TaO2F (P4/mmm, no. 123), -2.4% uniaxial strain along [001] by PET-MAD-S 1.6 (machine-learned potential) (remark: without LO-TO splitting) -> highest zone-center phonon 577 cm-1
Al2AsP (P3m1, no. 156), -1.5% biaxial strain in the (10-10) plane by PBE+D3 (remark: without LO-TO splitting) -> highest zone-center phonon 430 cm-1